r2SCAN+rVV10 run on amorphous HfO2 with 6.7 F per nm², etch step *HfF5 + HF(g) → *HfF5-F + H (on 1 O) (HF splitting its H-F bond), at a site where one Hf atom starts bonded to F at 1.89, F at 2.06, F at 2.09, F at 2.15, F at 2.16, O at 1.96 Å, 1.19 nm² cell (remark: one patch of a glass that a learned potential made; one site of one small amorphous model; the surface is metastable, as it has a lower form) finished: Hf-F separation at the saddle point (bond formed in the reaction) = 2.22 Å, r(F-H) at the TS, bond broken = 1.15 Å, ν_imag of the transition state (lower bound) = 397 cm^-1